the lanthanum iron aluminum oxide La2FeAlO6 (space group P4/mmm) was studied in DFT (PBEsol), where its a-axis lattice constant equals 3.775 angstrom, its c lattice constant equals 7.610 angstrom, its crystal density equals 6.992 g/cm^3 and its nearest-neighbor distance averaged over all atoms equals 2.041 angstrom.
Co4Hf4Si7 (space group I4/mmm) (+3% biaxial strain in the (001) plane) was studied in DFT (PBE), where its a-axis lattice constant equals 13.24 angstrom, its c lattice constant equals 4.977 angstrom, its crystal density equals 8.725 g/cm^3, its nearest-neighbor distance averaged over all atoms equals 2.522 angstrom, its shortest Si nearest-neighbour distance equals 2.403 angstrom and its longest Si–neighbour distance in the first coordination sphere equals 2.892 angstrom. Experiment gives unstrained Co4Hf4Si7 (Co4Zr4Ge7 type, I4/mmm) a = 12.73, c = 5.02 Å.
Within DFT (r2SCAN), Sn3Si2 (space group Cm) (-3% biaxial strain in the (001) plane) is found to have an a-axis lattice constant of 13.84 angstrom, a unit-cell parameter b of 4.197 angstrom, a c lattice constant of 10.61 angstrom, a crystal density of 4.998 g/cm^3, a nearest-neighbor distance averaged over all atoms of 2.500 angstrom and a shortest Sn nearest-neighbour distance of 2.539 angstrom.
Within DFT (PBEsol), CuAu-ordered InGaSb2 (space group P-4m2) is found to have an a-axis lattice constant of 4.463 angstrom, a c lattice constant of 6.334 angstrom, a crystal density of 5.633 g/cm^3, a nearest-neighbor distance averaged over all atoms of 2.706 angstrom, a shortest Ga nearest-neighbour distance of 2.675 angstrom and a longest Ga–neighbour distance in the first coordination sphere of 2.675 angstrom.
Within DFT (PBEsol), Pb3ZnS4 (space group R-3m) (at 0.5 GPa) is found to have an a-axis lattice constant of 3.990 angstrom, a c lattice constant of 39.69 angstrom, a crystal density of 7.422 g/cm^3, a nearest-neighbor distance averaged over all atoms of 2.800 angstrom, a shortest Pb nearest-neighbour distance of 2.905 angstrom and a longest Pb–neighbour distance in the first coordination sphere of 2.931 angstrom.
Within rev-vdW-DF2, WMoSe3Te (space group P3m1) is found to have an a-axis lattice constant of 3.361 angstrom, a c lattice constant of 13.30 angstrom, a crystal density of 8.222 g/cm^3 and a nearest-neighbor distance averaged over all atoms of 2.579 angstrom.
Within DFT (PBEsol), Cd2Zn2S3Se (space group P3m1) is found to have an a-axis lattice constant of 3.993 angstrom, a c lattice constant of 13.18 angstrom, a crystal density of 4.843 g/cm^3 and a nearest-neighbor distance averaged over all atoms of 2.401 angstrom.
KBMo2O8 (space group P-3m1) (at 1.5 GPa) was studied in DFT (PBEsol), where its a-axis lattice constant equals 5.271 angstrom, its c lattice constant equals 6.755 angstrom, its crystal density equals 3.778 g/cm^3, its nearest-neighbor distance averaged over all atoms equals 1.784 angstrom and its mean distance d_avg of the 6 nearest atoms from the B site equals 1.676 angstrom.